Calculated properties

[r²SCAN+DMFT at 600 K with a fixed double counting] C14 Mn₂Ti (remark: with mostly assumed scattering): DMFT-calculated S²/ρ in the PM phase at 600 K = 0.0 μW/(cm K²), electronic contribution to the thermal conductivity of the paramagnetic phase at 600 K (DMFT) = 16.2 W/m-K
[HSE06 with spin-orbit coupling where it matters, averaged at 300 K] monoclinic Cd₃SbI₂Cl [Pm, no. 6]: average effective mass of holes with the HSE06 hybrid functional = 0.37 m_0
[r²SCAN+U] Gd3CuO6 [P-1], temperature: 300: four-phonon scattering fraction for heat-carrying modes at 300 K from the Boltzmann transport equation with r2SCAN+U = 15.3 %, phonon mean free path at 50% cumulative lattice thermal conductivity at 300 K (BTE, r2SCAN+U) = 17.9 nm
[r²SCAN, averaged at 300 K, over all directions] RbAlS3 [Cc]: average hole effective mass = 2.12 m_0